Simulation summary

With r2SCAN+rVV10, we obtain for a shorted capacitor of polar (Pca21) Hf0.5Zr0.5O2 (001) between Mo(110) electrodes (8 cation planes thick, ordered alloy, bcc Mo strained to fit the film, abrupt single-domain model, polarization counted from cubic fluorite, with 1/2 O added for each outermost cation at its top interface, polarized toward the top interface) (remark: not checked against measurements) an out-of-plane electric field Ez inside the film (negative if antiparallel to P) of -0.1 MV/cm.